crystal & symmetry & case & functional & result \\
\hline
L12 niobium trialuminide & - & - & r2SCAN & net moment 0.00 μB per atom \\
cubic AlInNb$_{6}$ & Pm$\bar{3}$ & (1 0 0) facet & r2SCAN & surface energy 2.06 J/m² \\